Formula & Symmetry & Method & Calculated offset of the absorption onset above the band gap [eV] & Direct optical absorption onset E_onset at 10 μm⁻¹ [eV] & Direct-transition absorption coefficient α(589 nm) [per μm] & Ideal PCE at 0.5 μm absorber thickness (direct transitions only) [%] \\
\hline
Sc2Te3 & P-1, triclinic & r2SCAN shifted to the HSE06 gap+SOC & 0.55 & 1.75 & 22 & 8.0 \\
BaSr2AgCl8 & P-1, triclinic & r2SCAN+rVV10 shifted to the HSE06 gap & 0.02 & 2.33 & 0.00 & 15.1 \\
TlFe2Br6Cl2 & P-3 & r2SCAN+U+rVV10 shifted to the HSE06 gap & 0.99 & 2.13 & 7.7 & 8.9 \\
Ca3Al2Sb4 & Pnnm, orthorhombic & r2SCAN+rVV10 shifted to the HSE06 gap & 0.69 & 2.37 & 5.0 & 11.3 \\
LiBe2AlTe4 & I-42m & r2SCAN shifted to the HSE06 gap+SOC & 0.77 & 3.71 & 0.00 & 2.5 \\
Ba4RhO6 & R-3c & r2SCAN shifted to the HSE06 gap & 0.06 & 1.63 & 2.3 & 24.4 \\
TlAuI6 & P-1, triclinic & r2SCAN+rVV10 shifted to the HSE06 gap & 0.39 & 1.72 & 20 & 22.4 \\
Sr3CoON2 & P4/mmm, tetragonal & r2SCAN shifted to the HSE06 gap & 0.57 & 2.92 & 0.00 & 7.0 \\
Cm5Nb2O12 & C2/m, monoclinic & r2SCAN shifted to the HSE06 gap & 0.22 & 1.91 & 0.14 & 11.5 \\
Nb2SiS10 & P21212, orthorhombic & r2SCAN+rVV10 shifted to the HSE06 gap & 0.03 & 1.20 & 1.8 & 30.5 \\
TlSr2ScO5 & Ima2, orthorhombic & r2SCAN shifted to the HSE06 gap & 0.71 & 3.43 & 0.00 & 7.1 \\
Ni2Fe3P6TeO24 & R3 & r2SCAN+U shifted to the HSE06 gap & 1.34 & 3.18 & 0.00 & 4.0 \\